First-principles data

cubic perovskite LaAlO3, uniaxial strain ∥ [110]: +2%, transverse dimensions constant; SCAN; mean electron effective mass: 0.55 electron masses
orthorhombic SnGe2SiO8 in #35, biaxially strained by -2% in the (001) plane; vdW-DF-cx; mean electron effective mass: 0.23 electron masses
rhombohedral GeSnSSe in #160; optB88-vdW; mean electron effective mass: 0.30 electron masses
WSe2, 2D form, -0.5% in-plane biaxial strain; r2SCAN+rVV10; mean electron effective mass: 0.33 electron masses